1. ordered CdS0.5Se0.5 (space group P3m1, #156), +0.75% [0001] uniaxial strain: DFT-PBE E_strain 0.230 meV atom⁻¹, applied uniaxial stress (σ > 0 for tension) 0.457 GPa
2. Ti6CN5 (space group C2/m, #12), (001) plane strained biaxially by +1.5%: PET-OMat-S (machine-learned potential) E_strain 7.341 meV atom⁻¹, mean in-plane normal stress in the tension-positive convention 7.848 GPa
3. zinc-blende indium antimonide, -1.2% [111] uniaxial strain: PET-MAD-S 1.6 (machine-learned potential) E_strain 0.986 meV atom⁻¹, applied uniaxial stress (σ > 0 for tension) -0.802 GPa
4. Li3PS4 (space group I-42m), +1% uniaxial strain along [110]: DFT-PBEsol E_strain 0.156 meV atom⁻¹, applied uniaxial stress (σ > 0 for tension) 0.260 GPa
5. Si2C3 (space group I-4m2, #119), [110], [001] shear strain component = +5.4%: MEAM (force field) E_strain 11.78 meV atom⁻¹, shear stress component 8.490 GPa
6. Mo2RuCuAl8 (space group Pmm2, #25), (001) plane strained biaxially by +1%: PET-OMAD-S (machine-learned potential) E_strain 3.115 meV atom⁻¹, mean in-plane normal stress in the tension-positive convention 2.794 GPa
7. ordered MoSe1.5Te0.5 (space group P3m1, #156), -3% (0001) biaxial strain, out-of-plane dimension fixed: MACE-MPA-0+D3(BJ) (machine-learned potential) E_strain 22.82 meV atom⁻¹, mean in-plane normal stress in the tension-positive convention -6.232 GPa
8. Cs2PdI6 (space group I4/mmm, #139), (001) plane strained biaxially by +0.5%: DFT-PBEsol E_strain 0.183 meV atom⁻¹, mean in-plane normal stress in the tension-positive convention 0.165 GPa
9. Mg3ZnO4 (space group Pm-3m), -4.5% uniaxial strain along [111], other dimensions held: PET-OMat-S (machine-learned potential) E_strain 20.59 meV atom⁻¹, applied uniaxial stress (σ > 0 for tension) -15.27 GPa
10. lithium formate monohydrate (LiCH3O3), (001) plane strained biaxially by -0.5%: PBE+D3(BJ) E_strain 0.056 meV atom⁻¹, mean in-plane normal stress in the tension-positive convention -0.164 GPa
11. CoAl (cobalt aluminide) (space group P213, #198), +4.5% (111) biaxial strain, out-of-plane dimension fixed: PET-MAD-S 1.6 (machine-learned potential) E_strain 53.22 meV atom⁻¹, mean in-plane normal stress in the tension-positive convention 14.62 GPa
12. TiSiO4 (titanium orthosilicate) (space group P2, #3), +3% [001] uniaxial strain: DFT-PBEsol E_strain 1.929 meV atom⁻¹, applied uniaxial stress (σ > 0 for tension) 1.420 GPa
13. LaZn2Pt3 (space group Cmmm, #65), -0.8% [010] uniaxial strain: DFT-PBEsol E_strain 0.382 meV atom⁻¹, applied uniaxial stress (σ > 0 for tension) -0.794 GPa
14. hexagonal perovskite cesium magnesium chloride, (0001) plane strained biaxially by -4.5%: optB88-vdW E_strain 23.14 meV atom⁻¹, mean in-plane normal stress in the tension-positive convention -3.109 GPa
15. ordered Ga0.25Al0.75P0.75As0.25 (space group R3m, #160), +3% [0001] uniaxial strain: MACE-MPA-0+D3(BJ) (machine-learned potential) E_strain 8.196 meV atom⁻¹, applied uniaxial stress (σ > 0 for tension) 4.240 GPa
16. ordered CoGe0.25Si0.75 (space group R3, #146), -1% [1-100] uniaxial strain: DFT-PBE E_strain 1.033 meV atom⁻¹, applied uniaxial stress (σ > 0 for tension) -2.787 GPa